Computed values

Compound & Space group & Method & Remark & Relative energy vs. the Cm polymorph [meV/atom] \\
\hline
Zn2SSe & P-4m2, No. 115 & LDA & doubtful: it includes the strain energy of another functional's geometry & -4.56 \\
K2TaNbO6 & Fm-3m, No. 225 & RPA@r²SCAN & - & 4.24 \\
CuZr & R-3m, No. 166 & PET-MAD-S 1.6 (machine-learned potential) & doubtful: it relaxed to a cell whose proportions differ from the given one's by over 8% & 332.0 \\
Au2SnBi & Pmmn, No. 59 & PET-OMat-S (machine-learned potential) & - & -12.26 \\
MgZnO2 & P3m1, No. 156 & GGA-PBEsol & - & -1.40 \\
AlSb & P63/mmc, No. 194 & PET-OMAD-S (machine-learned potential) & - & -134.2 \\